the reaction AlH3(N(CH3)3)* → AlH2(N(CH3)3)* + H* on Rh(111) precovered with 1.9 acac per nm², 1.57 nm² cell, acac: acetylacetonate; rev-vdW-DF2 (remark: this method missed its lab check on clean surfaces' barriers; it may split as it lands; the top lies below the separated reactants or products); forward barrier E_a,fwd, referenced to the adsorbed reactant: -0.02 eV